We ran r²SCAN on FeIr5In4 (P4/mmm, #123) and found that its computed band gap including spin-orbit coupling is 0.00 eV. We ran r²SCAN on Ca4GaSn3 (Pmm2, #25) and found that its computed band gap including spin-orbit coupling is 0.00 eV. When half-Heusler lanthanum platinum bismuthide (F-43m, #216) is calculated with HSE06, the computed band gap including spin-orbit coupling is 0.00 eV. We ran r²SCAN on Sr2Ir4GaSn3 (P-4m2, #115) and found that its computed band gap including spin-orbit coupling is 0.00 eV. We ran r²SCAN on W3MnIr4 (I4/mmm) and found that its computed band gap including spin-orbit coupling is 0.00 eV. When PdAg2Au6 (C2/m, #12) is calculated with r²SCAN, the computed band gap including spin-orbit coupling is 0.00 eV. We ran HSE06 on BaAu2InBi (I-4m2, #119) and found that its computed band gap including spin-orbit coupling is 0.00 eV. When La3IrPd2Sn3 (P-62m, #189) is calculated with r²SCAN, the computed band gap including spin-orbit coupling is 0.00 eV. When Tb5CuBi3 (P-62m, #189) is calculated with r2SCAN+rVV10 (remark: 4f levels left out), the computed band gap including spin-orbit coupling is 0.00 eV. When NiPt3Cu2 (P4/mmm, #123) is calculated with r²SCAN, the computed band gap including spin-orbit coupling is 0.00 eV. When La3AuAl3Sn2 (P-62m) is calculated with r²SCAN, the computed band gap including spin-orbit coupling is 0.00 eV. We ran HSE06 on CsPtUO6 (Imma) and found that its computed band gap including spin-orbit coupling is 0.00 eV.